First-principles data

With B3LYP, we obtain for a neutral vacant Ga site in ordered AgAl₀.₅Ga₀.₅S₂ [I4̄] (32-atom host supercell) a computed widest DOS gap near the Fermi level E_F of 2.005 eV, a total spin moment per cell of 2.99 μB and a highest spin magnetic moment among all atomic sites of 0.293 μB.
With RPBE, we obtain for LiNbO3-type MnO₃Ti a computed widest DOS gap near the Fermi level E_F of 1.167 eV and a computed energy gap between occupied and unoccupied states of 1.167 eV.
As measured, undoped BaSi2 (Pnma) has a band gap of 1.3 eV. With PBE, we obtain for an Al substitutional on Si (site 1 of 3) in orthorhombic BaSi₂ (site fraction 1/16) (remark: doubtful: the moment doesn't fit the electron count, so bands are partly filled on this k-mesh) a computed widest DOS gap near the Fermi level E_F of 0.444 eV and a computed energy gap between occupied and unoccupied states of 0.000 eV.
Calculations on an Ag substitutional on Si in ordered Sn₀.₅Si₀.₅O₂ [Cmmm] (site fraction 1/4) with HSE06 yield a computed widest DOS gap near the Fermi level E_F of 1.295 eV, a computed energy gap between occupied and unoccupied states of 0.545 eV, a total spin moment per cell of 1 μB and a highest spin magnetic moment among all atomic sites of 0.180 μB.